Computed values

According to RPBE//rev-vdW-DF2, a self-adatom on Mo(110) precovered with 10.7 F atoms nm⁻² (1.12 nm² surface supercell) (remark: the same calculation in rev-vdW-DF2 missed its lab check on clean surfaces; the layer rearranges into a higher form than its reference, and a lower one may exist; the layer has a lower arrangement that the search missed) has a formation energy (against Mo(s)) of 1.42 eV and a change in adsorption energy from the clean surface (positive if weaker) of 0.42 eV.
At the r2SCAN+rVV10 level, the band of the antisymmetric Hf-O stretch of O bonded to three Hf (mixed with the bend of OH bonded to three Hf; skeletal bend at Hf bonded to three Cl and three O; the 2nd highest in wavenumber of 3 such; one mode per cell) at the reacting site after the step O-H* + HfCl4 → O-HfCl3* + HCl on hydroxylated monoclinic HfO2(001), with 7.6 bridging OH per nm² (1.1 nm² cell) (remark: not checked against measurements; the product may have lower forms; less sure, as it couples to atoms that were held) shows an infrared intensity (per cell, field normal to the surface) of 3.4 km/mol.
At the r2SCAN+rVV10 level, yttrium-doped HfO2 in the polar Pca2_1 phase, Y on 6.25% of cation sites with compensating V_O on 1.56% of O sites ((001)-oriented film at 0% biaxial strain, single Hf30Y2O63 special quasirandom structure) shows a mean Bader charge of Y of 2.24 e, a mean Bader charge of Hf of 2.73 e and a mean Bader charge of O of -1.37 e.
According to r2SCAN, the 180° domain wall on the (31-40) plane in wurtzite SiC (IDB* model, kink interval 3½ cells, step mechanism: kink motion, biaxial strain (in the plane perpendicular to the polarization axis): +4%) (remark: not checked against measurements) has a wall energy of 415.5 mJ/m², a barrier for the whole wall to move one step of 240.9 mJ/m² and a change in polarization across the wall of 353.0 μC/cm².
At the PBEsol level, bismuth-doped HfO2 in the polar Pca2_1 phase, Bi on 6.25% of cation sites with compensating V_O on 1.56% of O sites (zero stress, one Hf30Bi2O63 SQS supercell, coherent switching path through the t-phase) (remark: the same calculation in r2SCAN+rVV10 missed its lab check; the tetragonal structure is distorted; real films switch at far lower fields) shows an intrinsic coercive field from the path's steepest slope (forward) of 16.3 MV/cm and an intrinsic coercive field from the path's steepest slope (backward) of 11.7 MV/cm.
At the PBEsol on r2SCAN geometries level, Fe on Ta's site at the stacking fault on (0001) in TaSi2 (P6222) (with a shift of 1/6[2-1-10]) (remark: not checked against measurements; this method finds another magnetic state) shows a segregation energy (on the site nearest the fault plane, negative if bound) of 0.422 eV and a segregation energy (on the lowest site near the fault, negative if bound) of -0.137 eV.
According to LAK on r2SCAN geometries, an O atom (bonded to 3 Ga and 1 Zn at 1.93 to 2.29 Å) in a-InGaZnO4 cooled at a rate of 3 × 10¹² K/s (pristine structure from quench run 4) (remark: such values missed their lab check; a learned potential made the glass; the sign means little, as η is near 1) has a quadrupole coupling C_Q of ¹⁷O of -2.67 MHz.
According to r2SCAN, an In atom (bonded to 5 O at 2.07 to 2.23 Å) (the lower in coupling of 2 such) in amorphous In-Ga-O with In:Ga = 1:1 (pristine structure from quench run 3) (remark: such values missed their lab check, which had only other elements; a learned potential made the glass) has a quadrupole coupling C_Q of ¹¹⁵In of -252 MHz and a field-gradient asymmetry η of 0.33.
According to B2GP-PLYP-D3(BJ)//ωB97X-D3(BJ), the gas-phase electron-impact dissociative ionization e + RuI2(CO)3 → RuI(CO)3⁺ + I + 2e (remark: not checked against measurements) has a thermochemical threshold energy at 0 K of 9.96 eV.
According to r2SCAN, an O vacancy with added N near the interface of amorphous Al2O3 on amorphous InGaZnO4 (2.0 Å into the amorphous Al2O3 from interface 2) (remark: one site in one model; one charge is only metastable; the glass itself may hold the carrier; the same calculation in HSE06 missed its lab check) has a transition level above valence band of amorphous InGaZnO4 (0/-1) of 1.84 eV.
According to one-shot HSE06 on r2SCAN+rVV10 orbitals and geometries, a substrate-free Hf0.5Zr0.5O2 film 6 cation layers thick, cut parallel to the (001) plane of the antipolar Pbca crystal (indexing cell: 10.0 × 5.2 × 5.1 Å, cation order: alternating Hf/Zr planes, biaxial strain: +1.5%, adsorbates: none) (remark: this method missed its lab check; the k-mesh can miss a band edge) has an ionisation energy (from the bulk band edge, mean of both faces) of 9.04 eV.
According to LAK on r2SCAN geometries, an O atom (bonded to 2 In, 1 Ga and 1 Zn at 1.85 to 2.31 Å) in amorphous In-Ga-Zn oxide (In:Ga:Zn = 1:1:2) (defect-free, quenched sample 1) (remark: such values missed their lab check; a learned potential made the glass) has a quadrupole coupling C_Q of ¹⁷O of -2.61 MHz.
According to HSE06, Bi2Ge3Te6 (R3m, rhombohedral) (r2SCAN-relaxed structure) (remark: without dispersion, so weakly bound layers or chains may lie too far apart; its Fermi surface is small, so slight doping could change this greatly; it has a gap, or nearly one, in some functional, so may be no metal; this method found a gap on its coarse mesh, which may be false) has a mean Fermi velocity of 2.59 ×10⁵ m/s.
According to harmonic transition-state theory on rev-vdW-DF2, the reaction Al(N(CH3)2)(EtCp)* → Al(N(CH3)2)* + (EtCp)* on Al/Co-terminated CoAl(110) (remark: this method missed its lab check on barriers; the program warned about an electronic state) has a log10 of the forward rate constant in s⁻¹ (200 °C) of 9.4, a log10 of the forward rate constant in s⁻¹ (300 °C) of 10.2, a log10 of the forward rate constant in s⁻¹ (400 °C) of 10.8 and a log10 of the backward rate constant in s⁻¹ (300 °C, per site at unit coverages) of 7.8.
At the r2SCAN+rVV10 level, polar orthorhombic (Pca21) ZrO2 with Y on 6.25% of the cation sites and compensating vacancies on 1.56% of the O sites ((111) film at 0% biaxial strain, one quasi-random Zr30Y2O63 cell, uniform polarization reversal with the polar and spacer layers swapping roles) (remark: this method missed its lab check; real films switch at far lower fields) shows an intrinsic coercive field from the path's steepest slope (forward) of 7.5 MV/cm and an intrinsic coercive field from the path's steepest slope (backward) of 5.6 MV/cm.
According to r2SCAN ΔSCF on r2SCAN+rVV10 geometries, a C atom (bonded to H, 2 C and Ir; one of 7 alike) of intact adsorbed (1,3-cyclohexadiene)(methylcyclopentadienyl)iridium on Ir(111), with a quarter layer of O in fcc hollows (2×2) (coverage 0.98 per nm²) (remark: not checked against measurements) has a core-level C 1s binding-energy shift (relative to C bonded to H, 2 C and Ir in gaseous Ir(MeCp)(chd), 1.42, 1.43 and 2.27 Å from its heavy neighbours, after adding the adsorbate-free surface's work function) of 0.34 eV, an initial-state part of the C 1s shift (relative to C bonded to H, 2 C and Ir in gaseous Ir(MeCp)(chd), 1.42, 1.43 and 2.27 Å from its heavy neighbours, after adding the adsorbate-free surface's work function) of 2.11 eV and a final-state (screening) part of the C 1s shift (relative to C bonded to H, 2 C and Ir in gaseous Ir(MeCp)(chd), 1.42, 1.43 and 2.27 Å from its heavy neighbours, after adding the adsorbate-free surface's work function) of -1.77 eV.